First-principles data

With LAK on r2SCAN geometries, we obtain for a Ga atom (neighbours O at 1.83, 1.85 and 1.90 Å; H at 1.60 Å; nearest metal Zn at 3.13 Å; 1.6 Å from the defect) at an O vacancy holding one H (charge +1; as H on metal; the missing O was bonded to 2 In, 1 Ga and 1 Zn; nearest metals Ga at 1.8 Å, Zn at 2.0 Å, In at 2.5 Å, In at 3.1 Å and In at 3.7 Å) in low-density non-crystalline InGaZnO₄ (mass density 5.24 g/cm³) (remark: such values missed their lab check; a learned potential made the glass) a ⁷¹Ga C_Q of -19.1 MHz and an electric field gradient asymmetry parameter of 0.79.